Simulation summary

r2SCAN+rVV10//rev-vdW-DF2 run on SiH₂I on Ni/Si-terminated NiSi(111) in the presence of preadsorbed CH₂CHCH₂ (1.7 × 10¹⁴ cm⁻²), in-plane cell area 1.16 nm² (remark: the same calculation in rev-vdW-DF2 missed its lab check on clean surfaces) finished: formation energy (against SiH4(g), HI(g) and H2(g)) = -1.95 eV, change in adsorption energy from the clean surface (positive if weaker) = 0.01 eV
RPBE//rev-vdW-DF2 run on SiH₃SiH₂ on Rh(111) with 9.9 preadsorbed F atoms per nm², in-plane cell area 1.01 nm² (remark: the same calculation in rev-vdW-DF2 missed its lab check on clean surfaces) finished: formation energy (against SiH4(g) and H2(g)) = -1.14 eV
r2SCAN+rVV10//rev-vdW-DF2 run on CH₃CHOH adsorbate on Mo(110) precovered with ethylcyclopentadienyl at an areal density of 2.3 nm⁻², in-plane cell area 1.75 nm² (remark: the same calculation in rev-vdW-DF2 missed its lab check on clean surfaces) finished: formation energy (against CH4(g), H2O(g) and H2(g)) = 1.45 eV
rev-vdW-DF2 run on N(CH₃)₂ adsorbed on an aluminum-terminated Al₃Ta(110) slab precovered with 8.6 oxygen atoms per nm², in-plane cell area 1.4 nm² (remark: this method missed its lab check on clean surfaces; the surface itself rearranges; the layer rearranges into a lower form than its reference; the search may have missed a lower arrangement of the layer) finished: formation energy (against CH4(g), NH3(g) and H2(g)) = -0.02 eV, change in adsorption energy from the clean surface (positive if weaker) = -0.63 eV
rev-vdW-DF2 run on Al(hfac)(CH3) adsorbed on Al/Cu-terminated θ-CuAl2(101), hfac: hexafluoroacetylacetonate (remark: this method missed its lab check) finished: formation energy (against Al(s), CH4(g), H2O(g), HF(g) and H2(g)) = 6.79 eV
HSE06 run on an As vacancy near the interface of pseudomorphic In0.5Al0.5As on In0.5Ga0.5As(001), 3.7 Å into the In0.5Ga0.5As from interface 1, at a site bonded to 2 Ga + 2 In, Fermi level at the VBM of In0.5Ga0.5As, against grey As (remark: one site in one model; not checked against measurements) finished: formation energy (charge +3) = 2.68 eV, formation energy (charge +2) = 2.68 eV, formation energy (charge +1) = 2.10 eV, formation energy (charge 0) = 2.88 eV, formation energy (charge -2) = 4.76 eV
rev-vdW-DF2 run on CH₃C(O)CHC(CH₂)O* on Al-terminated NiAl(100) (remark: this method missed its lab check) finished: formation energy (against CH4(g), H2O(g) and H2(g)) = 1.42 eV
HSE06 run on V_O defect in the interface region of a-HfO₂ on a-In₂O₃, d = 5.0 Å into a-In₂O₃ from interface 1, 4 In nearest neighbors, EF − EV(a-In₂O₃) = 0, O₂-molecule chemical potential (remark: one site in one model; not checked against measurements) finished: formation energy (charge 0) = 2.90 eV
r2SCAN+rVV10//rev-vdW-DF2 run on SiH2Cl adsorbed on Si-terminated MnP-type RhSi(011) (axes b < a < c) precovered with 4.4 CH2CHCH2 per nm², in-plane cell area 1.58 nm² (remark: the same calculation in rev-vdW-DF2 missed its lab check on clean surfaces; the layer rearranges into a higher form than its reference, and a lower one may exist) finished: formation energy (against SiH4(g), HCl(g) and H2(g)) = -1.51 eV
r2SCAN+rVV10//rev-vdW-DF2 run on cyclo[CH2CHCHCHCHCH] adsorbed on Ru(0001) precovered with 3.9 CO per nm², in-plane cell area 1.02 nm² (remark: the same calculation in rev-vdW-DF2 missed its lab check on clean surfaces) finished: formation energy (against CH4(g) and H2(g)) = 4.44 eV, change in adsorption energy from the clean surface (positive if weaker) = 0.03 eV
r²SCAN run on interstitial Cl in amorphous InGaZnO4 (cooled at 3 K/ps), at a site where it rests at charge -1 as a chloride ion, with Cl bonded to Ga at 2.43 Å, In at 2.60 Å, Zn at 2.71 Å, Fermi level at the conduction band minimum, against ½Cl2 (remark: a learned potential made the glass; not checked against measurements; one site in one model; includes a lasting rearrangement of the glass) finished: formation energy (charge -1) = -0.93 eV
HISS run on interstitial H near the interface of amorphous Al2O3 on amorphous InGaZnO4, 5.2 Å into the amorphous Al2O3 from interface 2, bonded to 1 O at charge +1, bonded to 1 Al at charge -1, Fermi level at the VBM of amorphous InGaZnO4, against H2 molecules (remark: one site in one model; its depth differs with its charge; not checked against measurements) finished: formation energy (charge -1) = 5.00 eV
HSE06 run on hydrogen interstitial defect in amorphous In-Ga-Zn oxide of metal composition In:Ga:Zn = 1:3:2, O of the OH group coordinated to 1 In + 1 Ga, avg. of 5 sites, εF at CBM, vs. 1/2 H₂ (remark: a learned potential made the glass; not checked against measurements) finished: formation energy (charge +1) = -0.45 eV
HISS run on interstitial oxygen close to the interface of m-HfO₂(001) with amorphous SiO₂, 5.4 Å into the amorphous SiO2 from interface 2, bonded to 2 Si at charge 0, bonded to 2 Si at charge -2, Fermi level at the VBM of monoclinic HfO2, against O2 molecules (remark: one site in one model; the defect moves or rebonds away from this site; not converged with the cell's size; not checked against measurements) finished: formation energy (charge -2) = 7.57 eV
optB88-vdW//rev-vdW-DF2 run on TiCp adsorbed on Si/Ti-terminated Ti5Si3(0001) (remark: the same calculation in rev-vdW-DF2 missed its lab check) finished: formation energy (against Ti(s), CH4(g) and H2(g)) = 3.19 eV
HSE06 run on Sn_Zn near the a-Al₂O₃/a-InGaZn₄O₇ interface, 0.3 Å into the amorphous Al2O3 from interface 2, at a site bonded to 3 O, Fermi level at the VBM of amorphous InGaZn4O7, against grey Sn and hcp Zn (remark: one site in one model; a hybrid's energy for a metal is a doubtful reference; not checked against measurements) finished: formation energy (charge +2) = -3.24 eV, formation energy (charge +1) = -1.14 eV, formation energy (charge 0) = 0.55 eV
r²SCAN run on interstitial O near the interface of amorphous Al2O3 on β-Ga2O3(-201), 4.2 Å into the β-Ga2O3 from interface 1, bonded to 2 O at charge +2, bonded to 3 Ga at charge -2, Fermi level at the VBM of β-Ga2O3, against O2 molecules (remark: one site in one model; not converged with the cell's size; not checked against measurements) finished: formation energy (charge -2) = 6.50 eV
RPBE//rev-vdW-DF2 run on Ta(CH₃)₂(NH)/ε-TaN(10-11) (N-terminated surface) (remark: the same calculation in rev-vdW-DF2 missed its lab check) finished: formation energy (against Ta(s), CH4(g), NH3(g) and H2(g)) = -0.46 eV
HSE06 run on F on O's site in amorphous Ga-Zn oxide (Ga:Zn = 2:1), at an O site originally bonded to Ga at 1.82 Å, Ga at 1.95 Å, Zn at 1.98 Å, Fermi level at the conduction band minimum, against ½F2 and ½O2 (remark: a learned potential made the glass; not checked against measurements; one site in one model; includes a lasting rearrangement of the glass) finished: formation energy (charge -1) = 0.17 eV
optB88-vdW//rev-vdW-DF2 run on OH adsorbed on the O-precovered (12.9 nm⁻²), Si-terminated (112) surface of tetragonal WSi₂, in-plane cell area 1.24 nm² (remark: the same calculation in rev-vdW-DF2 missed its lab check on clean surfaces; the surface itself rearranges; the layer rearranges into a higher form than its reference, and a lower one may exist; may include a further rebuilding of the surface) finished: formation energy (against H2O(g) and H2(g)) = -1.76 eV, change in adsorption energy from the clean surface (positive if weaker) = -0.31 eV
optB88-vdW//rev-vdW-DF2 run on CCHNH adsorbed on the Co/Si-terminated CoSi₂(110) surface (remark: the same calculation in rev-vdW-DF2 missed its lab check) finished: formation energy (against CH4(g), NH3(g) and H2(g)) = 2.45 eV
rev-vdW-DF2 run on Al(CH₃)₂ adsorbed on an aluminum-terminated RuAl(100) slab precovered with 14.9 fluorine atoms per nm², in-plane cell area 1.07 nm² (remark: this method missed its lab check on clean surfaces; the surface itself rearranges) finished: formation energy (against Al(s), CH4(g) and H2(g)) = -1.03 eV
DD-PBE0 run on interstitial O in amorphous In-Zn oxide (In:Zn = 5:1), at a site where it rests at charge 0 as a peroxide ion, with O bonded to Zn at 2.02 Å, Zn at 2.04 Å, In at 2.26 Å, and O bonded to In at 2.14 Å, In at 2.15 Å, Fermi level at the conduction band minimum, against ½O2 (remark: a learned potential made the glass; not checked against measurements, and a related check on crystals missed; a single hole may be bound too weakly; one site in one model; includes a lasting rearrangement of the glass) finished: formation energy (charge -1) = 0.00 eV
r2SCAN+rVV10//rev-vdW-DF2 run on CH₃O on Ir(211) with 1.8 preadsorbed CH₂CHCH₂ per nm², in-plane cell area 1.09 nm² (remark: the same calculation in rev-vdW-DF2 missed its lab check on clean surfaces) finished: formation energy (against CH4(g), H2O(g) and H2(g)) = 0.40 eV, change in adsorption energy from the clean surface (positive if weaker) = 0.19 eV
RPBE//rev-vdW-DF2 run on CHCHCHCHC* on Si-terminated Mo₅Si₃(110) (remark: the same calculation in rev-vdW-DF2 missed its lab check) finished: formation energy (against CH4(g) and H2(g)) = 6.99 eV
HSE06 run on N_O near the a-Al₂O₃/a-InGa₃Zn₂O₈ interface, 1.2 Å into the amorphous Al2O3 from interface 1, at a site bonded to 2 Al + 1 Ga, Fermi level at the VBM of amorphous InGa3Zn2O8, against N2 molecules and O2 molecules (remark: one site in one model; not checked against measurements) finished: formation energy (charge 0) = 4.98 eV, formation energy (charge -1) = 6.98 eV
r²SCAN run on interstitial H near the a-Y₂O₃/a-SiO₂ interface, 3.8 Å from interface 1 in a-Y₂O₃, bonded to 1 O for q = +2 and to 3 Y for q = -1, EF at the VBM of a-Y₂O₃, relative to H₂ molecules (remark: one site in one model; includes a wider rearrangement of the stack; the H stays a proton, with its electrons on the stack's own atoms; not converged with the cell's size; not checked against measurements) finished: formation energy (charge 0) = 0.91 eV
HSE06 run on interstitial H atom near the interface of HfO₂ with GaAs(110), 1.7 Å into the amorphous HfO2 from interface 2, the lower (110) face of GaAs against HfO2, bonded to 1 O at charge +1, bonded to 1 Ga + 1 Hf at charge -1, Fermi level at the VBM of GaAs, against H2 molecules (remark: one site in one model; its depth differs with its charge; not checked against measurements) finished: formation energy (charge -1) = 1.19 eV
r²SCAN run on interstitial H atom near the interface of HfO₂ with GaN(0001), 0.1 Å into the GaN from interface 2, the N face, (000-1), of GaN against HfO2, bonded to 1 N at charge +1, bonded to 3 Hf at charge -1, Fermi level at the VBM of GaN, against H2 molecules (remark: one site in one model; the H stays a proton, with its electrons on the stack's own atoms; not checked against measurements) finished: formation energy (charge 0) = 1.12 eV
r²SCAN run on interstitial O near the a-HfO₂/a-Al₂O₃ interface, site 1.8 Å deep on the a-HfO₂ side of interface 1, coordination 2 Al + 1 O for q = +2, 4 Al for q = -2, EF at the a-HfO₂ VBM, chemical potential from molecular O₂ (remark: one site in one model; the defect moves or rebonds away from this site; its depth differs with its charge; not checked against measurements) finished: formation energy (charge +2) = 0.91 eV
RPBE//rev-vdW-DF2 run on SiHI₂* on Si-terminated NiSi₂(111) precovered by PF₃* at 1.7 nm⁻², in-plane cell area 1.15 nm² (remark: the same calculation in rev-vdW-DF2 missed its lab check on clean surfaces; an adsorbed state may be short-lived) finished: formation energy (against HI(g), SiH4(g) and H2(g)) = -1.64 eV, change in adsorption energy from the clean surface (positive if weaker) = -0.10 eV
HISS run on H interstitial close to the SiO₂/Si(001) interface, 1.5% biaxially strained in tension, in a-SiO₂, 5.5 Å from interface 1, bonded to 1 O when q = +1 and to 1 Si when q = -1, EF − E_VBM(Si) = 0, H₂ molecular reference (remark: one site in one model; its depth differs with its charge; not checked against measurements) finished: formation energy (charge -1) = 2.72 eV